Calculated properties

| compound | symmetry | system | functional | remark | ΔHf [eV/atom] |
|---|---|---|---|---|---|
| Sn2GeC5 | No. 44 | - | DFT-PBEsol | - | 1.03 |
| CsPbCO3F | No. 187 | - | RPA@r2SCAN | - | -1.90 |
| ZnN4H8Cl2 | C2/m | - | PET-OMat-S+D3(BJ) (machine-learned potential) | - | -0.52 |
| CdZn3O4 | R-3m | - | DFT-PBEsol | - | -1.28 |
| Cr-Ru-Rh compound Cr2Ru5Rh5 | No. 99 | ordered P4mm structure with 62% unlike-atom pairs | rVV10 | doubtful: it includes the strain energy of another functional's geometry | 0.07 |
| yttrium nickel indium germanide Y2Ni3InGe4 | No. 115 | - | hybrid DFT (HSE06) | - | -0.65 |
| Fe12Mn3Ni | Pm-3m | - | PET-OMat-S (machine-learned potential) | - | 0.05 |
| CdHgSTe | No. 156 | - | DFT (LDA) | - | -0.33 |
| TiNiPt2AlGa | Pmm2 | Pmm2 order with 0% unlike pairs | r2SCAN+rVV10 | doubtful: it includes the strain energy of another functional's geometry | -0.70 |
| SbTlF6 | No. 148 | - | DFT (LDA) | doubtful: it includes the strain energy of another functional's geometry | -2.40 |
| H4SnNCl3 | No. 146 | - | DFT (r2SCAN) | - | -0.81 |
| barium calcium copper oxide BaCaCu4O6 | No. 25 | - | DFT-PBEsol | - | -1.37 |
| Zr-Nb-Zn compound ZrNbZn6 | No. 38 | - | vdW-DF2 | doubtful: it includes the strain energy of another functional's geometry | -0.09 |
| cadmium aluminum gallium sulfide Cd2Al3GaS8 | No. 5 | - | hybrid DFT (HSE06) | - | -1.02 |
| Nb-Mo-Ni-Co compound NbMoNi2Co4 | No. 65 | - | DFT (r2SCAN) | doubtful: it includes the strain energy of another functional's geometry | 0.02 |
| Cd2AsCl | No. 160 | - | DFT-PBEsol | - | -0.34 |
| barium hafnium tin oxide Ba3HfSnO7 | No. 107 | - | DFT (r2SCAN) | - | -3.11 |
| Rh-Co-Cd-Al compound RhCoCdAl | No. 216 | - | MACE-MPA-0 (machine-learned potential) | - | -0.25 |
| magnesium zirconium nitride MgZr3N4 | No. 139 | - | WC | doubtful: it includes the strain energy of another functional's geometry | -1.77 |
| Nb-Pt-Al compound NbPt2Al3 | No. 123 | - | RPA@r2SCAN | - | -0.76 |
| sodium barium niobium oxide Na2BaNb2O7 | No. 139 | - | MACE-MPA-0 (machine-learned potential) | - | -2.65 |
| Mn-Co-Sn compound Mn3Co4Sn2 | No. 164 | - | hybrid DFT (HSE06) | doubtful | -0.22 |
| zirconium tungsten niobium carbide ZrW2NbC4 | No. 12 | - | SevenNet-0 (machine-learned potential) | - | -0.34 |
| Hg3Zn2CdSe3Te3 | No. 8 | - | TM | doubtful: it includes the strain energy of another functional's geometry | -0.25 |
| strontium zinc gallium silicide Sr2Zn3Ga4Si | No. 115 | - | WC | doubtful: it includes the strain energy of another functional's geometry | -0.37 |
| AuSnBi | P3m1 | - | OFR2 | - | -0.05 |
| Mo-Ir-Rh-Co compound Mo4IrRhCo2 | No. 123 | - | DFT-PBEsol | - | -0.12 |
| sodium silver gold telluride Na2AgAuTe2 | No. 187 | - | DFT-PBEsol | - | -0.48 |
| In6GaAsP2Sb4 | No. 8 | - | DFT-PBEsol | - | -0.10 |
| AsSb | C2/m | - | vdW-DF3-opt1 | doubtful: it includes the strain energy of another functional's geometry | 0.01 |
| silver germanide Ag8Ge | No. 139 | - | r2SCAN+rVV10 | - | 0.06 |
| C7H6N4Se3 | No. 2 | - | PET-MAD-S 1.6+D3(BJ) (machine-learned potential) | - | 0.13 |